Computed values

Task: estimate the ωB97X-D3(BJ) result for gaseous LaCl2(OEt) (name: dichloro(ethoxo)lanthanum).
Answer: zero-point energy 1.954 eV

Q: What does ωB97X-D3(BJ) give for gaseous CrO2H(NMe2)⁻ (doublet, anion of: (dimethylamido)hydridodioxochromium)?
A: The zero-point energy is 2.575 eV.